Computed values

amorphous HfO$_{2}$ surface with an OH density of 6.7 nm⁻², reaction OH* + OctSH → C8H17S* + H2O (OctSH = 1-octanethiol), lateral cell area 2.39 nm², under 10 Pa of gas by transition-state theory on HSE06-D3(BJ)//r²SCAN+rVV10 (remark: r2SCAN+rVV10 missed its lab check on sticking probabilities; a lower path may exist; one patch of a glass that a learned potential made) -> log10 of net reaction events per site per second at 150 °C, disregarding competing reactions 2.6, log10 of net reaction events per site per second at 250 °C, disregarding competing reactions 4.2, log10 of net reaction events per site per second at 350 °C, disregarding competing reactions 4.2, log10 of net reaction events per site per second at 450 °C, disregarding competing reactions 4.0
bare (111) face of copper, reaction HfCl4 → HfCl3* + Cl* at a full inhibitor layer of isopropanol (bound by iPrOH → C3H7O* + ½ H2; 3.4 per nm²), less one molecule per cell,, lateral cell area 1.48 nm², under 10 Pa of gas by transition-state theory on rev-vdW-DF2//r²SCAN+rVV10 (remark: not checked against measurements; a lower path may exist; with estimated vibrations) -> k$_{B}$ T² d ln k/dT for the reaction from the adsorbed state at 250 °C 0.34 eV, log10 of the surface reaction rate constant relative to the adsorbed state, k in s⁻¹, T = 250 °C 9.8, log10(k$_{rev}$/s⁻¹) at 250 °C 10.5, log10(r$_{fwd}$ / s⁻¹) per site at 250 °C, reverse reaction neglected 2.6
(110) face of molybdenum with a half monolayer of atomic oxygen adsorbed in threefold hollow positions (2×1 periodicity), tetrakis(dimethylamido)hafnium adsorbed on a full inhibitor layer of aniline (bound by aniline → C6H6N* + ½ H2; 3.9 per nm²), cell footprint 1.82 nm² by transition-state theory on optB88-vdW//r²SCAN+rVV10 (remark: not checked against measurements; with estimated vibrations) -> activation energy for molecular desorption from the Arrhenius equation at 250 °C 0.87 eV, base-10 logarithm of the rate constant for desorption of the intact molecule in s⁻¹ at 150 °C 8.8, base-10 logarithm of the rate constant for desorption of the intact molecule in s⁻¹ at 250 °C 10.8, base-10 logarithm of the rate constant for desorption of the intact molecule in s⁻¹ at 350 °C 12.1
TiN(111), with a full layer of O in the places of the next N, and H on one O in three, H2O adsorbed on a full inhibitor layer of trimethoxy(propyl)silane (bound by Si(nPr)(OMe)3 + H* → SiC5H13O2* + CH4O; 1.8 per nm²), 1.62 nm² cell by transition-state theory on r²SCAN+rVV10 (remark: this method missed its lab check on layers' densities and losses) -> activation energy for molecular desorption from the Arrhenius equation at 250 °C 0.58 eV, log10(ν$_{des}$ / s⁻¹) for desorption of the intact molecule at 250 °C 15.4, base-10 logarithm of the rate constant for desorption of the intact molecule in s⁻¹ at 150 °C 8.5, base-10 logarithm of the rate constant for desorption of the intact molecule in s⁻¹ at 250 °C 9.8, base-10 logarithm of the rate constant for desorption of the intact molecule in s⁻¹ at 350 °C 10.7, base-10 logarithm of the rate constant for desorption of the intact molecule in s⁻¹ at 450 °C 11.3